[WC] SrEuMg2Bi4 (Cmcm) (remark: doubtful: it includes the strain energy of another functional's geometry): E_mix (ref. EuMgBi2 and SrMgBi2, both I4/mmm) = 4.640 meV atom⁻¹